Calculated properties

- gallium zinc oxide (amorphous, 1 Ga per 1 Zn), interstitial H (charge +1): r2SCAN (remark: not checked against measurements; a learned potential made the glass; with the core hole its sign may differ; some sites include a lasting rearrangement of the glass) scatter (1σ) of the initial-state O 1s binding-energy shift among 32 sites, each averaged over the non-hydroxyl O within 4 Å of the defect, relative to the same atoms without it 0.09 eV